When (1-ethyl-1,4-cyclohexadiene)(ethylbenzene)ruthenium adsorbed on (101) face of α-cristobalite (SiO2) bearing 4.9 single silanol groups per square nanometer (1.63 nm² of surface per supercell) is calculated with r2SCAN+rVV10, the shortest distance from the molecule's Ru to the surface's H is 2.68 Å and the net Bader charge of the adsorbed molecule is 0.09 e.
We ran r2SCAN+rVV10 on (1-ethyl-1,4-cyclohexadiene)(ethylbenzene)ruthenium adsorbed on wurtzite CoO(0001) with 5.7 bridging OH per nm² (a model of cobalt's native oxide) (1.40 nm² cell) (remark: crowded by its periodic images) and found that its shortest distance from the molecule's Ru to the surface's H is 2.71 Å, its elongation of the molecule's most stretched Ru-C bond on adsorption is 5 % and its net Bader charge of the adsorbed molecule is 0.01 e.
When bis(ethylcyclopentadienyl)ruthenium adsorbed on a full inhibitor layer of trimethoxy(propyl)silane (bound by Si(nPr)(OMe)3 + H* → SiC5H13O2* + CH4O; 1.8 per nm²), less one molecule per cell, on O-terminated TiN(111) with 1 ML O on the sites of the next N layer and H on 1/3 of the O atoms (1.62 nm² of surface per supercell) is calculated with r2SCAN+rVV10, the shortest distance from the molecule's Ru to the surface's H is 2.79 Å, the height of the precursor's Ru above the undisturbed layer's top heavy atom is 0.2 Å and the net Bader charge of the adsorbed molecule is 0.05 e.